Calculated properties

With harmonic transition-state theory on r2SCAN+rVV10//rev-vdW-DF2, we obtain for MoOF4* → MoOF3* + F* on Mo(321) (remark: the same calculation in rev-vdW-DF2 missed its lab check on barriers; it probably has a faster way to split; no saddle, as the path falls straight to the products; further bonds break past the saddle) a log10 of the forward rate constant in s⁻¹ at 200 °C of 13.0, a log10 of the forward rate constant in s⁻¹ at 300 °C of 13.1, a log10 of the forward rate constant in s⁻¹ at 400 °C of 13.1, a log10 of the reverse rate constant in s⁻¹ at 300 °C, per site at unit coverages of -1.2 and a base-10 logarithm of the reactive sticking coefficient at 300 °C of 0.0.
With harmonic transition-state theory on RPBE//rev-vdW-DF2, we obtain for CF2O* → CFO* + F* on Ir(100) (remark: the reactant is unbound in this method, so this means little) a log10 of the forward rate constant in s⁻¹ at 200 °C of 11.3, a log10 of the forward rate constant in s⁻¹ at 300 °C of 11.5 and a log10 of the forward rate constant in s⁻¹ at 400 °C of 11.6.
With harmonic transition-state theory on r2SCAN+rVV10//rev-vdW-DF2, we obtain for the reaction Rh(acac)(cod)* + H* → Rh(cod)* + Hacac* on Rh(211) (Hacac: acetylacetone (enol), acac: acetylacetonate, cod: 1,5-cyclooctadiene) (remark: the same calculation in rev-vdW-DF2 missed its lab check on barriers; a lower path, on which other bonds change too, may exist; the barrier may be far too high, as the path may not begin at the reactant's lowest pose; only an estimate, as no saddle converged; the slab's lower magnetic state isn't used) a log10 k_fwd (s⁻¹ per site, unit coverages) at 200 °C of 4.2, a log10 k_fwd (s⁻¹ per site, unit coverages) at 300 °C of 6.0, a log10 k_fwd (s⁻¹ per site, unit coverages) at 400 °C of 7.2 and a log10 of the reverse rate constant in s⁻¹ at 300 °C, per site at unit coverages of 3.5.
With harmonic transition-state theory on optB88-vdW//rev-vdW-DF2, we obtain for the reaction SiHCl3* → SiHCl2* + Cl* on Si-terminated CoSi2(111) precovered with 3.6 CO per nm² (periodic surface cell of 1.12 square nanometres) (remark: the same calculation in rev-vdW-DF2 missed its lab check on clean surfaces' barriers) a log10 of the forward rate constant in s⁻¹ at 200 °C of -0.5, a log10 of the forward rate constant in s⁻¹ at 300 °C of 1.8, a log10 of the forward rate constant in s⁻¹ at 400 °C of 3.4, a log10 of the reverse rate constant in s⁻¹ at 300 °C, per site at unit coverages of -0.6 and a log10 of the reactive sticking coefficient at 300 °C, neglecting site blocking by the layer of -9.1.
With harmonic transition-state theory on r2SCAN+rVV10//rev-vdW-DF2, we obtain for the reaction N2O* → NO* + N* on Ru(0001) precovered with 1.3 hfac per nm² (1.59 nm² cell, hfac: hexafluoroacetylacetonate) (remark: the same calculation in rev-vdW-DF2 missed its lab check on clean surfaces' barriers) a log10 of the forward rate constant in s⁻¹ at 200 °C of 11.4, a log10 of the forward rate constant in s⁻¹ at 300 °C of 11.7, a log10 of the forward rate constant in s⁻¹ at 400 °C of 11.9, a log10 of the reverse rate constant in s⁻¹ at 300 °C, per site at unit coverages of -9.1 and a log10 of the reactive sticking coefficient at 300 °C, neglecting site blocking by the layer of 0.0.
Calculations on the reaction Cu(iPr-amd)* → Cu* + iPr-amd* on Al-terminated θ-CuAl2(001) precovered with 5.5 C2H5 per nm² (1.83 nm² cell, iPr-amd: N,N'-diisopropylacetamidinate) with harmonic transition-state theory on RPBE//rev-vdW-DF2 (remark: the surface itself rearranges; the layer rearranges into a higher form than its reference, and a lower one may exist; an adsorbed state may be short-lived; may be too fast, as any rise to the separated fragments isn't counted; the reactant is unbound in this method, so this means little) yield a log10 of the forward rate constant in s⁻¹ at 200 °C of 2.0, a log10 of the forward rate constant in s⁻¹ at 300 °C of 4.0 and a log10 of the forward rate constant in s⁻¹ at 400 °C of 5.3.
With harmonic transition-state theory on RPBE//rev-vdW-DF2, we obtain for cyclo[CH2CH2CH2CH2CHCH]* → cyclo[CH2CH2CH2CHCHCH]* + H* on the Mo/Si-terminated tetragonal MoSi2(110) surface a log10 of the forward rate constant in s⁻¹ at 200 °C of 4.2, a log10 of the forward rate constant in s⁻¹ at 300 °C of 5.8, a log10 of the forward rate constant in s⁻¹ at 400 °C of 6.9, a log10 of the reverse rate constant in s⁻¹ at 300 °C, per site at unit coverages of 9.1 and a base-10 logarithm of the reactive sticking coefficient at 300 °C of -12.6.
Calculations on the step NbF5* + Si* → NbF4* + SiF* on Si-terminated NbSi2(10-12) at a pre-existing Si coverage of 13.7 per nm² (periodic surface cell of 1.53 square nanometres) with harmonic transition-state theory on optB88-vdW//rev-vdW-DF2 (remark: the same calculation in rev-vdW-DF2 missed its lab check on clean surfaces' barriers; a ligand has nearly left the adsorbed molecule; the surface itself rearranges; the layer has a lower arrangement that the search missed; may be too fast, as any rise to the separated fragments isn't counted) yield a log10 k_fwd (s⁻¹ per site, unit coverages) at 200 °C of 7.4, a log10 k_fwd (s⁻¹ per site, unit coverages) at 300 °C of 8.4 and a log10 k_fwd (s⁻¹ per site, unit coverages) at 400 °C of 9.1.
With harmonic transition-state theory on rev-vdW-DF2, we obtain for the reaction Hf(NH2)I3* + H* → Hf(NH2)I2* + HI* on Hf/N-terminated HfN(100) (remark: this method missed its lab check on barriers; freeing the products takes more than this barrier; a reactant or product has no intact minimum) a log10 k_fwd (s⁻¹ per site, unit coverages) at 200 °C of -14.8, a log10 k_fwd (s⁻¹ per site, unit coverages) at 300 °C of -9.9 and a log10 k_fwd (s⁻¹ per site, unit coverages) at 400 °C of -6.4.
With harmonic transition-state theory on rev-vdW-DF2, we obtain for the reaction Ni(tmeda)Cl2* → Ni(CH3N(CH2)CH2CH2N(CH3)CH3)Cl2* + H* on Ni/Si-terminated NiSi(111) precovered with 3.9 I per nm² (1.54 nm² cell, tmeda: tetramethylethylenediamine) (remark: this method missed its lab check on clean surfaces' barriers; the barrier may be too high, as the path starts above the reactants' lowest state; the barrier may be too low, as DFT didn't follow the whole path; may be too fast, as any rise to the separated fragments isn't counted) a log10 of the forward rate constant in s⁻¹ at 200 °C of -5.0, a log10 of the forward rate constant in s⁻¹ at 300 °C of -1.8 and a log10 of the forward rate constant in s⁻¹ at 400 °C of 0.5.